{"formula": "Y2S2Se", "sg": "No. 71", "case": "under +6.75% shear between [010] and [100]", "xc": "PET-OMAD-S (machine-learned potential)", "total energy per atom referenced to zero strain [meV atom⁻¹]": 9.417, "shear stress σs [GPa]": 1.664}